First-principles data

We ran PW91 on the (001) face of cassiterite (SnO<sub>2</sub>) (film thickness 9.6 Å) (remark: doubtful: it includes the strain energy of another functional's geometry) and found that its surface energy σ is 1.76 J m-2.

We ran r2SCAN meta-GGA on the (110) surface of MgO (Fm-3m) (11.9 Å film) (remark: doubtful: it includes the strain energy of another functional's geometry) and found that its surface energy σ is 2.50 J m-2. Experimentally, MgO (Fm-3m) has a mean surface energy of 1.2 J/m² (approximate).